platinum digermanide in Pnnm, #58 (r2SCAN structure, axes c < a < b) was studied in HSE, where its resistivity–mean free path product for transport along a, constant-λ approximation equals 21.2 ×10⁻¹⁶ Ω m², its product of bulk resistivity and electron mean free path for current along b, with constant mean free path equals 13.3 ×10⁻¹⁶ Ω m², its resistivity–mean free path product for transport along c, constant-λ approximation equals 18.6 ×10⁻¹⁶ Ω m² and its resistivity times electron mean free path (same λ for all states, from the directional mean of the conductivity) equals 17.1 ×10⁻¹⁶ Ω m².
SrNi2Ge in P63/mmc (r2SCAN structure) was studied in r2SCAN + SOC + Boltzmann transport with a constant mean free path (remark: the same calculation in r2SCAN missed its lab check; so anisotropic that a polycrystal's value can lie far from the mean), where its 295 K Hall concentration (unsigned, from the mean Hall coefficient) equals 6.26 ×10²² cm⁻³ and its Hall mobility per nm of mean free path at 295 K equals 0.912 cm²/(V s).
Within transition-state theory on r2SCAN+rVV10, the reaction Ru(chd)(CO)3 → Ru(CO)3* + chd* (Ru(chd)(CO)3 = tricarbonyl(1,3-cyclohexadiene)ruthenium) on clean (111) surface of copper (0.88 nm² cell, gas at 10 Pa) (remark: this method missed its lab check on sticking probabilities; a lower path may exist; a lower, reacted state exists; crowded by its periodic images; the product can fall back, so it assumes a further step that takes 1 s) is found to have a lg(r_net / s⁻¹) per site, competing pathways excluded, T = 150 °C of 4.2, a lg(r_net / s⁻¹) per site, competing pathways excluded, T = 250 °C of 3.9, a lg(r_net / s⁻¹) per site, competing pathways excluded, T = 350 °C of 1.6 and a lg(r_net / s⁻¹) per site, competing pathways excluded, T = 450 °C of -0.3.
Within PBE0-D3(BJ)//ωB97X-D3(BJ), the gas-phase dissociative electron attachment e⁻ + SiH2(OtBu) → SiH(OtBu) + H⁻ (remark: not checked against measurements) is found to have a 0 K thermochemical threshold energy of 1.83 eV.
K on the Ga site (KGa) in alpha-gallium(III) nitride (net spin 1 μB at charge -1 and 0 μB at charge -2) was studied in HSE, where its mass-weighted atomic displacement between the relaxed -1 and -2 charge states equals 2.20 amu^½ Å and its max. atomic displacement, -1/-2 equals 0.19 angstrom.
the bcc tungsten (55-1)/(117) grain boundary (Σ3, asymmetric tilt about [1-10]) was studied in LAK + Landauer transport (remark: the same calculation in r2SCAN missed its lab check), where its specific resistance equals 1.88 fΩ m², its mean reflection coefficient for electrons arriving from the (55-1) grain equals 56.0 %, its mean reflection coefficient for electrons arriving from the (117) grain equals 60.1 % and its conductance per area from the Landauer formula equals 0.3095 ×10¹⁵ S/m².
Within RPBE//rev-vdW-DF2, the reaction IrCp(CO)* → Ir(CO)* + (Cp)* on Ir(211) (remark: no saddle, as the path falls straight to the products) is found to have an Ea along the proposed path (from the adsorbed reactant) of 0.34 eV.
surface-bound CF2CCHC(CF2)OH on aluminum-terminated θ-CuAl2(001) was studied in rev-vdW-DF2 (remark: some starts fell apart, so it may be short-lived), where its closest C(ads)–Al(surf) contact equals 2.02 angstrom, its O–C bond length in the adsorbate equals 1.34 angstrom, its maximum C–C bond distance in the adsorbate equals 1.52 angstrom and its maximum C–F bond distance in the adsorbate equals 1.50 angstrom.